Computed values

Crystal	Space group	Case	Method	Remark	Result
Co<sub>3</sub>PdNi<sub>2</sub>	P4/mmm, tetragonal	-	PET-OMat-S (machine-learned potential)	-	bulk modulus K 178 GPa
BeCdSnSiP4	I-4	-	PBEsol	-	bulk modulus K 79 GPa
InBi	P-6m2	Hg substituting for In, 1 in 18	r2SCAN+SOC	doubtful	energy of substitution -0.12 eV
MoCuAl<sub>4</sub>	I4/mmm, tetragonal	Cd<sub>Al</sub> center, 1 in 16	r2SCAN	-	cell length a 6.211 Å; cell length c 5.534 Å; average bond length at the dopant site (10 nearest neighbors) 2.884 Å; change in cell volume per atom 1.562 %
Li2TlI3	P-4m2	-	HSE06	-	calculated electronic band gap 3.75 eV
Pt<sub>3</sub>Pd(10-10) slab	P6<sub>3</sub>/mmc, hexagonal	9.4 Å film	HSE06	-	calculated electronic band gap 0.00 eV
ordered Cd<sub>0.875</sub>Zn<sub>0.125</sub>S	Amm2, orthorhombic	-	LDA	-	calculated largest E<sub>g</sub> near the Fermi energy 0.864 eV; calculated E<sub>gap</sub> (HOMO-LUMO) 0.864 eV
Nb<sub>4</sub>SnC<sub>2</sub>S(11-20) slab	P-6m2, hexagonal	6.5 Å film	HSE06	-	calculated electronic band gap 0.00 eV
CaLaCuGa(110) slab	F-43m, cubic	12.8 Å film	r2SCAN	-	E<sub>surf</sub> 0.84 J/m2
η-uranium(VI) oxide	-	H<sub>O</sub> center (site 1 of 3), 1 in 24	PBEsol	-	energy of substitution 3.59 eV
Cd3Zn2S2Te3	Imm2	(100) surface, 4.3 Å film	HSE06	-	average nearest-neighbour interatomic distance 2.508 Å; film thickness (nucleus to nucleus) 3.965 Å; shortest interatomic distance 2.249 Å
MgLaPd<sub>2</sub>Ge<sub>2</sub>	-	slab model of the (10-10) surface, about 8 Å thick (on the ordered crystal's own axes), with Pt for the outermost Pd	LDA	doubtful	work function 3.87 eV
Pd5Bi2	P-1	neutral Pd-on-Bi antisite (11-fold site), 28-atom cell, Bi-rich	PBEsol	-	defect formation energy 1.51 eV
VNbCSn	P-3m1	Cr substituting for V, 1 in 8	vdW-DF2	-	density of states N(E) averaged over approximately E<sub>F</sub> ± 0.4 eV 0.687 states/eV per atom; electron spin polarization in an energy window around E<sub>F</sub> 4.06 %; net spin magnetization integrated over the cell 1.385 μ_B; largest atomic spin magnetic moment 1.111 μ_B
Fe<sub>5</sub>Ni(010) slab	C2/m, monoclinic	7.3 Å film	HSE06	not the ground state	work function 3.68 eV
GaAl2P3	Cmc21	(110) surface, 7.6 Å film	r2SCAN	-	EA 3.72 eV
MgYAgAu	I4/mmm	-	HSE12s	-	calculated electronic band gap 0.00 eV
D022 NbPd<sub>3</sub>	-	Cr<sub>Pd</sub> center (site 2 of 2), 1 in 27	PBEsol	-	density of states N(E) averaged over approximately E<sub>F</sub> ± 0.4 eV 0.555 states/eV per atom; electron spin polarization in an energy window around E<sub>F</sub> -7.31 %; net spin magnetization integrated over the cell 3.786 μ_B; largest atomic spin magnetic moment 3.002 μ_B
LiSr3Ru2O9	P-3	Ca substituting for Sr (site 1 of 2), 1 in 9	r2SCAN	-	cell length a 5.503 Å; cell length c 6.771 Å; change in cell volume per atom -0.594 %
Cs<sub>2</sub>RhF<sub>4</sub>Cl<sub>2</sub>(100) slab	I4/mmm, tetragonal	13.8 Å film	r2SCAN+D3(BJ)-ATM	-	largest atomic spin magnetic moment 0.664 μ_B
ordered ZrNb<sub>1.5</sub>Ta<sub>0.5</sub>Ge<sub>2</sub>	Pm, monoclinic	-	MS-PBEl	doubtful: it includes the strain energy of another functional's geometry	formation enthalpy -0.64 eV per atom
CuAlSTe	I2<sub>1</sub>2<sub>1</sub>2<sub>1</sub>, orthorhombic	Cd<sub>Al</sub> center, 1 in 8	HSE06	doubtful: it includes the strain energy of another functional's geometry	energy of substitution 1.38 eV
Au5Cu4Ga2	C2/m	(100) surface, 8.6 Å film	r2SCAN	-	work function 4.60 eV
Na<sub>2</sub>LiRhH<sub>6</sub>	Fm-3m, cubic	Pb<sub>Li</sub> center, 1 in 4	r2SCAN	doubtful: the moment doesn't fit the electron count, so bands are partly filled on this k-mesh	calculated largest E<sub>g</sub> near the Fermi energy 0.825 eV; calculated E<sub>gap</sub> (HOMO-LUMO) 0.000 eV
Cu2ZnGeS2Se2	Pmn21	I substituting for S (site 1 of 2), 12.5% I	HLE17	-	calculated E<sub>gap</sub> (HOMO-LUMO) 0.000 eV
HfCo<sub>4</sub>Ag	F-43m, cubic	neutral N<sub>i</sub> center, 24-atom cell	optB88-vdW	-	density of states N(E) averaged over approximately E<sub>F</sub> ± 0.4 eV 1.209 states/eV per atom; electron spin polarization in an energy window around E<sub>F</sub> -48.10 %; net spin magnetization integrated over the cell 14.34 μ_B; largest atomic spin magnetic moment 1.222 μ_B
AuCu<sub>2</sub>Zn	I4/mmm, tetragonal	-	PET-MAD-S 1.6 (machine-learned potential)	-	VRH shear modulus G 41.93 GPa; Hill-averaged Young's modulus 113.3 GPa; elastic modulus C<sub>11</sub> 161.1 GPa; elastic modulus C<sub>12</sub> 112.7 GPa; elastic modulus C<sub>13</sub> 108.4 GPa; elastic modulus C<sub>33</sub> 161.3 GPa
Cs<sub>2</sub>ZnP<sub>2</sub>Se<sub>6</sub>	P-1, triclinic	As<sub>Se</sub> center (site 1 of 6), 1 in 24	r2SCAN	-	calculated largest E<sub>g</sub> near the Fermi energy 1.276 eV; calculated E<sub>gap</sub> (HOMO-LUMO) 0.478 eV
Co<sub>2</sub>PdAu<sub>5</sub>Ni<sub>6</sub>	C2, monoclinic	-	PBEsol	-	density of states N(E) averaged over approximately E<sub>F</sub> ± 0.4 eV 1.254 states/eV per atom; electron spin polarization in an energy window around E<sub>F</sub> -54.47 %; largest atomic spin magnetic moment 1.830 μ_B; ΔH<sub>mix</sub> relative to CoPd<sub>3</sub>Ni<sub>3</sub> (Imm2) and CoAu<sub>3</sub>Ni<sub>3</sub> (Imm2) -1.525 meV atom⁻¹
La<sub>2</sub>AgCu<sub>4</sub>Ge<sub>3</sub>	P-4m2, tetragonal	neutral v<sub>Ge</sub> center (5-fold site), 30-atom cell	HSE06	-	density of states N(E) averaged over approximately E<sub>F</sub> ± 0.4 eV 0.314 states/eV per atom
ordered BeZnTe<sub>0.5</sub>Se<sub>1.5</sub>	Pm, monoclinic	-	PBEsol	-	speed of sound (longitudinal, polycrystalline) 4.706 km s⁻¹; transverse elastic wave velocity in the polycrystal 2.632 km s⁻¹; elastic-constant Debye temperature T<sub>D</sub> 317.0 K
In3Al2As4Sb	Imm2	-	HSE06	-	calculated minimum vertical band gap 0.893 eV